First-principles data

| compound | symmetry | functional | remark | formation energy per atom [eV/atom] |
|---|---|---|---|---|
| Pb2TeS | Cm | rev-vdW-DF2 | doubtful: it includes the strain energy of another functional's geometry | -0.49 |